DFT results

We ran ωB97M-V//ωB97X-D3(BJ) on the gas-phase dissociation SnCl3(OMe) → SnCl3 + OCH3 (remark: not checked against measurements) and found that its BDE at 0 K is 3.01 eV.
We ran CCSD(T)//ωB97X-D3(BJ) on the removal of one fluorine atom from an isolated InF<sub>2</sub>I molecule to leave InFI (remark: not checked against measurements) and found that its BDE at 0 K is 4.48 eV.
When the gas-phase dissociation AlH2(tBu) → AlH2 + tBu is calculated with CCSD(T)//ωB97X-D3(BJ) (remark: not checked against measurements), the BDE at 0 K is 2.95 eV.
We ran PBE0-D3(BJ)//ωB97X-D3(BJ) on the gas-phase dissociation ZnMe2(PH3) → ZnMe(PH3) + CH3 (remark: not checked against measurements) and found that its BDE at 0 K is 3.01 eV.
When the gas-phase dissociation HfCl3(NSi2H6) → HfCl2(NSi2H6) + Cl is calculated with PBE0-D3(BJ)//ωB97X-D3(BJ) (remark: not checked against measurements), the BDE at 0 K is 5.23 eV.
We ran ωB97M-V//ωB97X-D3(BJ) on the gas-phase dissociation ZrF4(NHMe2) → ZrF4 + HNMe2 (remark: not checked against measurements) and found that its BDE at 0 K is 1.14 eV.
We ran CCSD(T)//ωB97X-D3(BJ) on the gas-phase dissociation IrO2Br → IrO2 + Br (remark: not checked against measurements; some of this molecule's thresholds have a large triples correction) and found that its BDE at 0 K is 2.99 eV.
We ran ωB97M-V//ωB97X-D3(BJ) on the gas-phase atomization of CrH to Cr + H (remark: not checked against measurements) and found that its BDE at 0 K is 2.26 eV.